{"formula": "gas-phase reaction Al(C2H5)I2 → Al(C2H5)I + I", "xc": "ωB97M(2)//PBE0-D3(BJ)", "remark": "not checked against measurements", "reaction enthalpy at 298 K [kJ/mol]": 345.1}